First-principles data

| formula | symmetry | system | theory | relative coherence contribution to the lattice thermal conductivity at room temperature (BTE, HSE06, mass of one element modified) [%] | 4ph share of the total scattering rate of heat-carrying phonons at room temperature (HSE06 phonon BTE, mass substitution on one element) [%] | phonon mean free path at 50% cumulative lattice thermal conductivity at room temperature (BTE, HSE06, one element's mass changed) [nm] | κL along a at room temperature (HSE06 BTE, one element's mass changed) [W/m-K] | κL along b at room temperature (BTE, HSE06, one element's mass modified) [W/m-K] | c-axis lattice thermal conductivity κl at room temperature from Boltzmann transport with the HSE06 hybrid functional and a modified mass for one element [W/m-K] |
|---|---|---|---|---|---|---|---|---|---|
| Ga1 Mg2 N4 Sb1 | #31 | temperature: 300, mass of: Ga, mass: 114.8 | Boltzmann equation in the hybrid HSE06, with Ga's mass set to 114.8 | 0.28 | 2.6 | 331.1 | 80.80 | 48.20 | 61.61 |
| Hf1 O5 Y2 | #63 | temperature: 300, grain: 20, mass of: Y, mass: 27.0 | Boltzmann equation in the hybrid HSE06, with Y's mass set to 27 | 3.75 | 5.4 | 70.5 | 13.40 | 8.22 | 12.59 |
| Mg3ZnS4 | P-43m | temperature: 300, mass of: Mg, mass: 65.4 | Boltzmann equation in the hybrid HSE06, with Mg's mass set to 65.4 | 1.39 | 14.4 | 243.4 | 24.83 | 24.83 | 24.83 |
| Cd1 S1 | #186 | temperature: 300, mass of: Cd, mass: 200.6 | Boltzmann equation in the hybrid HSE06, with Cd's mass set to 200.6 | 3.51 | 22.3 | 213.1 | 9.17 | 9.17 | 8.43 |
| Ca2 Hf7 O16 | #148 | temperature: 300, grain: 20, mass of: Ca, mass: 87.6 | Boltzmann equation in the hybrid HSE06, with Ca's mass set to 87.6 | 15.28 | 6.3 | 36.1 | 4.35 | 4.35 | 4.13 |
| ε-Zn(OH)2 | - | temperature: 300, mass of: H, mass: 16.0 | Boltzmann equation in the hybrid HSE06, with H's mass set to 16 | 5.61 | 18.9 | 34.2 | 3.77 | 3.94 | 4.54 |
| Cd4 S3 Se1 | #160 | temperature: 300, mass of: Cd, mass: 65.4 | Boltzmann equation in the hybrid HSE06, with Cd's mass set to 65.4 | 2.00 | 24.0 | 139.5 | 9.99 | 9.99 | 8.46 |
| BaSn2O5 | Pbam | temperature: 300, mass of: O, mass: 32.3 | Boltzmann equation in the hybrid HSE06, with O's mass set to 32.3 | 6.97 | 3.7 | 55.4 | 4.52 | 6.75 | 6.48 |
| Cu1 Ga1 Hg2 S4 | #82 | temperature: 300, mass of: Hg, mass: 107.9 | Boltzmann equation in the hybrid HSE06, with Hg's mass set to 107.9 | 5.67 | 27.5 | 104.2 | 2.14 | 2.14 | 1.99 |
| MgHg4Te5 | I-4 | temperature: 300, mass of: Mg, mass: 200.6 | Boltzmann equation in the hybrid HSE06, with Mg's mass set to 200.6 | 7.51 | 37.8 | 72.2 | 1.25 | 1.25 | 1.17 |